When the YCl3 + CO dissociation channel of the isolated YCl3(CO) molecule is calculated with r2SCAN-D4//ωB97X-D3(BJ) (remark: not checked against measurements), the bond dissociation energy at 0 K is 0.64 eV.